GaIn2P3Y6 (space group #12), (010) plane strained biaxially by -0.5%
functional: r²SCAN
volume: 25.5 Å³/atom

GaInN3Sc (space group #156)
functional: TM
mean electron mass: 0.18 m_e

Ge2LaPdSi (space group #107), +2% (100) biaxial strain, out-of-plane dimension fixed
functional: OFR2
density of states within about 0.2 eV of the Fermi level: 0.258 states/eV per atom
mean in-plane stress, positive in tension: 4.026 GPa

Ga3LiSc2 (space group #156)
functional: r²SCAN
density of states within about 0.2 eV of the Fermi level: 0.236 states/eV per atom

B2BaMgO5 (space group #5)
functional: r²SCAN
lattice constant a: 6.406 Å
lattice constant b: 9.218 Å
lattice constant c: 4.036 Å
density: 3.702 g/cm³
mean distance to the nearest neighbour: 1.581 Å
β of the conventional cell: 97.77 °

KLi2S4Sb (space group #121)
functional: PET-OMat-S (machine-learned potential)
shear modulus (Hill average): 12.01 GPa
Young's modulus (Hill average): 30.86 GPa
elastic constant C11: 48.64 GPa
elastic constant C12: 22.26 GPa
elastic constant C13: 17.50 GPa
elastic constant C33: 22.79 GPa

BiNi6V (space group #123), -3% (001) biaxial strain, out-of-plane dimension fixed
functional: HISS
computed band gap: 0.00 eV

ordered Al0.4In0.2Ga0.4As (space group #8)
functional: r²SCAN
volume: 23.8 Å³/atom